Computed values

Substitutional Be on the Ga site in B2 CoGa (site fraction 1/16) was studied in PBEsol, where its density of states within about 0.4 eV of the Fermi level equals 0.576 states/eV per atom. Within PBEsol, ZrNb2Ti3Ge2Si (Amm2) is found to have a density of states within about 0.4 eV of the Fermi level of 0.554 states/eV per atom and an energy of mixing from Zr3Ti3Ge2Si and Nb3Ti3Ge2Si in the P-62m structure of -11.38 meV/atom. Pd12In3Sn (P4/mmm) was studied in GAM, where its density of states within about 0.4 eV of the Fermi level equals 0.684 states/eV per atom. Within GFN1-xTB (tight binding), substitutional Se on the S site (next to 1 Ca and 3 Mo) in Chevrel phase CaMo6S8 (site fraction 1/16) is found to have a density of states within about 0.4 eV of the Fermi level of 0.694 states/eV per atom. Na substituting for Sr in SrCa2ZnN (Pmmm) (1 in 6) was studied in SOGGA, where its density of states within about 0.4 eV of the Fermi level equals 0.687 states/eV per atom. Within PBEsol, Sc8FeCu2 (C2/m) is found to have a density of states within about 0.4 eV of the Fermi level of 0.844 states/eV per atom. Within PBEsol, a neutral Ge-on-Au antisite defect (site 4 of 7) in Au14CuGe (Amm2) (32-atom simulation cell) is found to have a density of states within about 0.4 eV of the Fermi level of 0.334 states/eV per atom. Pd substituting for Ir (site 3 of 3) in La2ScIr4Ga3 (C222) (1 in 12) was studied in r²SCAN+SOC, where its density of states within about 0.4 eV of the Fermi level equals 0.532 states/eV per atom. Within HSE06, YIn3 (C2/m) is found to have a density of states within about 0.4 eV of the Fermi level of 0.358 states/eV per atom. Within PBEsol, a neutral Bi-on-Mg antisite defect (10-fold site) in Mg6AuBi2 (P-62m) (27-atom simulation cell) is found to have a density of states within about 0.4 eV of the Fermi level of 0.302 states/eV per atom. Within r²SCAN+SOC, SrPd2Ga3 (P6/mmm) is found to have a density of states within about 0.4 eV of the Fermi level of 0.480 states/eV per atom. Within revTPSS, substitutional Nb on the Ti site (site 2 of 2) in TiAl3 (I4/mmm) (25% Nb doping) is found to have a density of states within about 0.4 eV of the Fermi level of 0.321 states/eV per atom.